First-principles data

| formula | symmetry | system | method | electronic DOS in a window of about ±0.2 eV centered on the Fermi energy [states/eV per atom] |
|---|---|---|---|---|
| calcium palladium gallium germanide (CaPdGa$_{2}$Ge) | I4mm, tetragonal | (100) surface, 8.2 Å thick layer | DFT (r2SCAN) | 0.297 |
| La$_{2}$FeCoCGe$_{2}$(010) | Cm, monoclinic | 10.1 Å thick layer | DFT (LDA) | 0.770 |